First-principles data

When Ti<sub>2</sub>WC<sub>2</sub> in R3m is calculated with BEEF-vdW, the density of electronic states g(E) within roughly 0.4 eV on either side of the Fermi level is 0.348 states/eV per atom.
We ran PBEsol on a neutral V vacancy (site 1 of 2) in V3GaN in Cmcm (30-atom cell) and found that its density of electronic states g(E) within roughly 0.4 eV on either side of the Fermi level is 0.757 states/eV per atom.
We ran r2SCAN+rVV10 on LaScGeO<sub>5</sub> in C2/c and found that its formation energy is -3.18 eV atom⁻¹.
We ran HSE06 on a neutral missing Se atom (V<sub>Se</sub>) in a sheet of PtPd<sub>2</sub>Te<sub>3</sub>Se<sub>3</sub> (supercell of 36 atoms) and found that its thickness between the outermost atoms is 2.776 Å, its mean radial shift ⟨Δr⟩ of the defect's first neighbours (negative if inward) is 0.036 Å and its maximum host-atom displacement is 0.091 Å.
We ran rVV10 on a 2D sheet of NpSeO<sub>5</sub> in P2<sub>1</sub>/m (N = 2 layers) (remark: doubtful: the run may have ended in a false, metastable or unconverged electronic or spin state) and found that its cleaving energy is 0.55 J m-2.
We ran r2SCAN+SOC on a neutral missing In atom (V<sub>In</sub>) in Zr<sub>2</sub>TiIn in P4/mmm (32 atoms per supercell, pure elements as reference) (remark: doubtful: it includes the strain energy of another functional's geometry) and found that its formation energy E<sub>f</sub> is 3.74 eV.
We ran r2SCAN on Ca6Sc2Cu5Au3 in I4mm and found that its formation energy is -0.35 eV atom⁻¹.
When Hg on the Al site (Hg<sub>Al</sub>) in H<sub>6</sub>AlO<sub>4</sub>I in C2/c (substituted fraction x = 1/4) is calculated with mTASK, the total spin moment m<sub>s</sub> of the cell is 0.998 Bohr magnetons and the largest local spin magnetic moment μ<sub>spin</sub> is 0.207 Bohr magnetons.
We ran HSE06 on CaY<sub>3</sub>(10-10) surface in P6<sub>3</sub>/mmc (d<sub>slab</sub> = 12.6 Å) and found that its work function Φ is 3.21 eV.
We ran r2SCAN on Zn on the Mo site (Zn<sub>Mo</sub>) in Mg<sub>2</sub>Mo<sub>3</sub>O<sub>8</sub> in P6<sub>3</sub>mc (substituted fraction x = 1/6) (remark: doubtful: a label or description may not fit the structure that was computed) and found that its calculated largest spacing between adjacent energy levels near the Fermi level is 0.778 eV and its calculated HOMO-LUMO energy gap ΔE<sub>HL</sub> is 0.778 eV.
We ran HSE06 on a (100) film of Au8Ag3 (about 13 Å thick ({510} on the underlying cubic axes), with Hg for the outermost Au) and found that its density of electronic states g(E) within roughly 0.2 eV on either side of the Fermi level is 0.211 states/eV per atom.
We ran PBEsol on Ba<sub>4</sub>C<sub>4</sub>BrCl in C2 and found that its average volume per atom is 26.0 A^3/atom.
We ran rVV10 on a neutral missing Se atom (V<sub>Se</sub>) (6-fold site) in Sb<sub>6</sub>Se<sub>4</sub>Te<sub>5</sub> in P-1 (30 atoms per supercell, pure elements as reference) and found that its formation energy E<sub>f</sub> is 1.72 eV.
When YSc<sub>3</sub>Pd<sub>8</sub>Cu<sub>4</sub> in Immm is calculated with r2SCAN, the average volume per atom is 15.7 A^3/atom.
We ran PBEsol on Cu<sub>2</sub>InSn(001) surface in Pmmn (d<sub>slab</sub> = 14.3 Å) and found that its work function Φ is 3.98 eV.
When VWSn in I4/mmm is calculated with r2SCAN, the average volume per atom is 17.9 A^3/atom.
When P on the O site (P<sub>O</sub>) (site 1 of 2) in MgY<sub>2</sub>HfO<sub>6</sub> in R3 (substituted fraction x = 1/24) is calculated with rMS-RPBEl, the total spin moment m<sub>s</sub> of the cell is 0.999 Bohr magnetons and the largest local spin magnetic moment μ<sub>spin</sub> is 0.281 Bohr magnetons.
When ZrRhAg<sub>2</sub> in I4/mmm is calculated with SevenNet-0 (machine-learned potential), the C<sub>44</sub> is 46.40 GPa, the ν (Hill average) is 0.394, the polycrystalline longitudinal sound velocity is 4.446 km s⁻¹, the transverse acoustic velocity v<sub>T</sub> in polycrystalline form is 1.858 km s⁻¹ and the Debye temperature derived from elastic moduli is 241.2 K.
When Ti<sub>2</sub>CoGa<sub>3</sub>(10-10) surface in P6<sub>3</sub>/mmc (d<sub>slab</sub> = 8.7 Å) is calculated with PBEsol, the γ<sub>surf</sub> is 1.63 J m-2.
We ran HSE06 on a (001)-oriented film of Zr<sub>3</sub>NbBi (~11 Å thick, indexed on the ordered crystal's axes) and found that its density of electronic states g(E) within roughly 0.2 eV on either side of the Fermi level is 0.963 states/eV per atom.
We ran HSE06 on a neutral Zn-on-Ga antisite (Zn<sub>Ga</sub>) in Zn<sub>2</sub>Ga in I4/mmm (supercell of 27 atoms, under gallium-rich conditions) (remark: doubtful: it includes the strain energy of another functional's geometry) and found that its formation energy E<sub>f</sub> is -0.16 eV.
We ran PBEsol on Fe<sub>4</sub>NiAl<sub>5</sub> in P4/mmm and found that its formation energy is -0.43 eV atom⁻¹.
When chromium diarsenide(100) surface in Cmc2<sub>1</sub> (d<sub>slab</sub> = 9.1 Å) is calculated with PBEsol+DMFT, the calculated electronic band gap is 0.00 eV.
When Sr<sub>2</sub>Zn<sub>2</sub>BiAsF<sub>2</sub> in Imma is calculated with PBEsol, the formation energy is -1.78 eV atom⁻¹.